DFT results

r²SCAN shifted to the HSE06 gap + SOC predicts that RbInI4 (space group R3c) has a direct absorption edge (α = 1 μm⁻¹) of 3.22 eV, a theoretical absorption onset energy minus bandgap of 0.02 eV, a direct absorption edge (α = 10 μm⁻¹) of 3.51 eV, an α_dir(589 nm) of 0.00 per μm and a photovoltaic efficiency limit of a 0.5 μm film from direct optical transitions of 2.6 %.
r²SCAN+rVV10 shifted to the HSE06 gap predicts that C10H20Cl2N2O2Si2 (space group P21/c) has a direct absorption edge (α = 1 μm⁻¹) of 5.97 eV, a theoretical absorption onset energy minus bandgap of 0.04 eV, a direct absorption edge (α = 10 μm⁻¹) of 6.04 eV, an α_dir(589 nm) of 0.00 per μm and a photovoltaic efficiency limit of a 0.5 μm film from direct optical transitions of 0.0 %.
r²SCAN+rVV10 shifted to the HSE06 gap gives CsKNa2I4 (space group P2/m) a direct absorption edge (α = 1 μm⁻¹) of 4.70 eV, a theoretical absorption onset energy minus bandgap of 0.05 eV, a direct absorption edge (α = 10 μm⁻¹) of 5.55 eV, an α_dir(589 nm) of 0.00 per μm and a photovoltaic efficiency limit of a 0.5 μm film from direct optical transitions of 0.0 %.
r²SCAN shifted to the HSE06 gap gives indium(III) borate (space group Pnma) a direct absorption edge (α = 1 μm⁻¹) of 5.27 eV, a theoretical absorption onset energy minus bandgap of 0.72 eV, a direct absorption edge (α = 10 μm⁻¹) of 6.42 eV, an α_dir(589 nm) of 0.00 per μm and a photovoltaic efficiency limit of a 0.5 μm film from direct optical transitions of 0.0 %.
r²SCAN+U+rVV10 shifted to the HSE06 gap gives C4H12N2O10P2V2 (space group P21/c) a direct absorption edge (α = 1 μm⁻¹) of 3.95 eV, a theoretical absorption onset energy minus bandgap of 0.01 eV, a direct absorption edge (α = 10 μm⁻¹) of 6.41 eV, an α_dir(589 nm) of 0.00 per μm and a photovoltaic efficiency limit of a 0.5 μm film from direct optical transitions of 0.0 %.
r²SCAN shifted to the HSE06 gap gives LiY2TaO6 (space group R3) a direct absorption edge (α = 1 μm⁻¹) of 6.22 eV, a theoretical absorption onset energy minus bandgap of 0.05 eV, a direct absorption edge (α = 10 μm⁻¹) of 6.31 eV, an α_dir(589 nm) of 0.00 per μm and a photovoltaic efficiency limit of a 0.5 μm film from direct optical transitions of 0.0 %.
r²SCAN+rVV10 shifted to the HSE06 gap gives Pu(HF2)F3 (space group C2/c) a direct absorption edge (α = 1 μm⁻¹) of 4.56 eV, a theoretical absorption onset energy minus bandgap of 0.64 eV, a direct absorption edge (α = 10 μm⁻¹) of 6.88 eV, an α_dir(589 nm) of 0.00 per μm and a photovoltaic efficiency limit of a 0.5 μm film from direct optical transitions of 0.0 %.
r²SCAN+U shifted to the HSE06 gap gives BaV2(P2O7)2 (space group C2/c) a direct absorption edge (α = 1 μm⁻¹) of 3.48 eV, a theoretical absorption onset energy minus bandgap of 0.28 eV, a direct absorption edge (α = 10 μm⁻¹) of 5.56 eV, an α_dir(589 nm) of 0.00 per μm and a photovoltaic efficiency limit of a 0.5 μm film from direct optical transitions of 1.1 %.
r²SCAN shifted to the HSE06 gap + SOC gives BaPbSi2O6 (space group Cmcm) a direct absorption edge (α = 1 μm⁻¹) of 5.42 eV, a theoretical absorption onset energy minus bandgap of 0.49 eV, a direct absorption edge (α = 10 μm⁻¹) of 5.59 eV, an α_dir(589 nm) of 0.00 per μm and a photovoltaic efficiency limit of a 0.5 μm film from direct optical transitions of 0.0 %.
r²SCAN+rVV10 shifted to the HSE06 gap gives C8H20S2Si2 (space group P-1) a direct absorption edge (α = 1 μm⁻¹) of 5.46 eV, a theoretical absorption onset energy minus bandgap of 0.12 eV, a direct absorption edge (α = 10 μm⁻¹) of 7.12 eV, an α_dir(589 nm) of 0.00 per μm and a photovoltaic efficiency limit of a 0.5 μm film from direct optical transitions of 0.0 %.
r²SCAN shifted to the HSE06 gap gives CaY2O4 (space group Cmcm) a direct absorption edge (α = 1 μm⁻¹) of 5.21 eV, a theoretical absorption onset energy minus bandgap of 0.49 eV, a direct absorption edge (α = 10 μm⁻¹) of 5.89 eV, an α_dir(589 nm) of 0.00 per μm and a photovoltaic efficiency limit of a 0.5 μm film from direct optical transitions of 0.0 %.
r²SCAN+rVV10 shifted to the HSE06 gap gives C16H30N2O4 (space group C2) a direct absorption edge (α = 1 μm⁻¹) of 6.71 eV, a theoretical absorption onset energy minus bandgap of 0.07 eV, a direct absorption edge (α = 10 μm⁻¹) of 7.09 eV, an α_dir(589 nm) of 0.00 per μm and a photovoltaic efficiency limit of a 0.5 μm film from direct optical transitions of 0.0 %.